{"formula": "monoclinic Cu6NiCo3Pt2", "sg": "Cm, monoclinic", "xc": "DFT-r2SCAN", "net spin moment [μ_B/atom]": 0.55}
{"formula": "monoclinic Gd2Ge2O7", "sg": "C2/m, monoclinic", "case": "(110) slab, 11.1 Å film", "xc": "DFT-PBEsol", "net spin moment [μ_B/atom]": 1.27}
{"formula": "tetragonal Ni4Rh", "sg": "I4/m, tetragonal", "xc": "DFT-PBEsol", "net spin moment [μ_B/atom]": 0.69}
{"formula": "K2OsBr6", "sg": "C2/m", "case": "(001) surface, 17.8 Å film", "xc": "HSE12", "net spin moment [μ_B/atom]": 0.22}
{"formula": "tetragonal VO2", "sg": "I4/m, tetragonal", "case": "(100) slab, 15.0 Å film", "xc": "SOGGA", "net spin moment [μ_B/atom]": 0.33}
{"formula": "cubic CoRhMnTi", "sg": "F-43m, cubic", "case": "(110) slab, 8.4 Å film", "xc": "AM05", "remark": "doubtful", "net spin moment [μ_B/atom]": 1.04}
{"formula": "monoclinic Co2Fe", "sg": "C2/m, monoclinic", "case": "(001) slab, 7.9 Å film", "xc": "DFT-r2SCAN", "net spin moment [μ_B/atom]": 2.22}
{"formula": "FePd2Ni6", "sg": "C2/m", "case": "(010) surface, 3.6 Å film", "xc": "DFT-HSE06", "net spin moment [μ_B/atom]": 1.10}
{"formula": "tetragonal Al3NiMn2", "sg": "P4/mmm, tetragonal", "case": "(110) slab, 3.9 Å film", "xc": "WC", "net spin moment [μ_B/atom]": 1.15}
{"formula": "cubic CrCs2F6", "sg": "Fm-3m, cubic", "case": "(110) slab, 6.3 Å film", "xc": "r2SCAN+rVV10", "net spin moment [μ_B/atom]": 0.22}
{"formula": "tetragonal Mn2NbZr", "sg": "P4/mmm, tetragonal", "case": "(110) slab, 6.5 Å film", "xc": "DFT-r2SCAN", "net spin moment [μ_B/atom]": 0.85}
{"formula": "Ta5Mo2", "case": "(0001) film, about 13 Å thick ({111} on the underlying cubic axes), with V for the outermost Ta", "xc": "DFT-r2SCAN", "net spin moment [μ_B/atom]": 0.43}
{"formula": "ZrMoO4", "sg": "I41/amd", "case": "(110) surface, 8.8 Å film", "xc": "DFT-PBEsol", "net spin moment [μ_B/atom]": 0.33}
{"formula": "hexagonal In3Pt2PdTi3", "sg": "P-6, hexagonal", "xc": "AM05", "net spin moment [μ_B/atom]": 0.09}
{"formula": "monoclinic TiVLiSe4", "sg": "Cm, monoclinic", "case": "(010) slab, 6.9 Å film", "xc": "DFT-r2SCAN", "net spin moment [μ_B/atom]": 0.29}
{"formula": "tetragonal Ni3PdFe2Mn2", "sg": "P4/mmm, tetragonal", "case": "(110) slab, 7.5 Å film", "xc": "DFT-PBEsol", "net spin moment [μ_B/atom]": 1.92}
{"formula": "tetragonal CoIr", "sg": "I41/amd, tetragonal", "case": "(001) slab, 7.4 Å film", "xc": "DFT-PBEsol", "net spin moment [μ_B/atom]": 0.63}
{"formula": "cubic CrRb3F6", "sg": "Fm-3m, cubic", "xc": "DFT-PBEsol", "net spin moment [μ_B/atom]": 0.30}
{"formula": "triclinic CuSc2S2Te2O14", "sg": "P-1, triclinic", "xc": "optPBE-vdW", "net spin moment [μ_B/atom]": 0.05}
{"formula": "tetragonal Ni3Fe2Mn", "sg": "P4/mmm, tetragonal", "xc": "DFT (LDA)", "net spin moment [μ_B/atom]": 1.23}
{"formula": "tetragonal Bi2Mn2Ba", "sg": "I4/mmm, tetragonal", "case": "(101) slab, 12.9 Å film", "xc": "HSEsol", "remark": "not the ground state", "net spin moment [μ_B/atom]": 1.74}
{"formula": "monoclinic ZnAgCr4Te5Se3", "sg": "Cm, monoclinic", "xc": "DFT-r2SCAN", "net spin moment [μ_B/atom]": 0.83}
{"formula": "tetragonal IrMnHf2", "sg": "P4/mmm, tetragonal", "case": "(110) slab, 6.7 Å film", "xc": "DFT-HSE06", "net spin moment [μ_B/atom]": 0.76}
{"formula": "Ti2TaFe", "sg": "I4/mmm", "xc": "DFT-PBEsol", "remark": "doubtful: it relaxed to a cell whose proportions differ from the given one's by over 8%", "net spin moment [μ_B/atom]": 0.04}